Calculated properties

HSE run on cubic scandia, interstitial H adjacent to a missing O atom (H(i)–v(O)) (remark: the atom fills the vacancy) finished: trap level E_t − E_v (1+/3+) = 2.19 eV, trap depth E_c − E_t (1+/3+) = 3.51 eV, trap level E_t − E_v (0/1+) = 5.11 eV, trap depth E_c − E_t (0/1+) = 0.58 eV, trap level E_t − E_v (1-/0) = 5.15 eV, trap depth E_c − E_t (1-/0) = 0.55 eV
CCSD(T) embedded in RPA+ run on boron nitride, interstitial Cu (Cu(i)) diffusion, hexagonal, q=0, unpaired electrons: 1 (remark: The program warned of lost_moment; this method missed its lab check) finished: diffusion barrier in the (0 0 1) plane = 0.21 eV